Within r2SCAN, W-doped InGaZnO₄ (R3m, 6.25% of Zn sites, 7.7×10²⁰ cm⁻³) (Ga–Zn layer-segregated crystal, periodically repeated neutral dopant, fixed undoped r2SCAN cell, 3m-symmetric site, no spin–orbit coupling) (remark: not checked against measurements) is found to have a mean energy of the lowest W d majority-channel level in the conduction band above the VB edge of 2.24 eV, an Ed,min − EV for the lowest majority-spin W d level in the conduction band of 2.22 eV, a majority-spin lowest W d band top in the conduction band, referenced to the valence band maximum of 2.24 eV, an occupancy of the lowest majority-spin W d level in the conduction band of 100 % and a share on W of the lowest majority-spin W d level in the conduction band of 70 %.